According to rev-vdW-DF2//r²SCAN+rVV10, the etch step (*O)2SiF(OH) + HCl(g) → (*O)2SiClF + H2O(g) (HCl replacing OH) on amorphous SiO2 surface with an OH density of 4.1 nm⁻² (one Si at the site coordinated before the step to F at 1.59 Å and O at 1.59, 1.61 and 1.63 Å, 1.45 nm² simulation cell) (remark: not checked against measurements; one patch of a glass that a learned potential made; one site of one small amorphous model; the reference surface relaxed to a lower form; the surface is metastable, as it has a lower form) has an E_ads before reaction (negative = bound) of -0.47 eV. At the PBEsol on HSE06 geometries level, a Nb_Hf-F_i pair in baddeleyite-type hafnium(IV) oxide (charge -1, spin 1/2, about C1 symmetry, nucleus: Nb with 7 O at 2.02 to 2.35 Å and 1 F at 2.50 Å, part of the defect and with the most spin) shows an integrated spin magnetization in the atom's Voronoi volume of 0.735 electrons.